Calculated properties

formula, space group, system, method, volume per atom [Å³/atom]
O6SnSr2Ti, "P4/mmm, No. 123", P4/mmm atomic arrangement with 33% mixed pairs, PBEsol, 12.6